Within PET-OMat-S (machine-learned potential), Rh₅Ge₃ (Cmmm, #65) is found to have a bulk modulus of 184 GPa.